First-principles data

compound	space group	theory	result
BeSiAsP	#9	r²SCAN	crystal density 3.34 g/cc; decomposition energy ΔEd (compound minus competing phases) 4 meV/atom; cohesive energy per atom 4.05 eV atom⁻¹
ordered Mg0.125Zn0.875O	#156	HSE06	magnetization M 0.00 μ_B/atom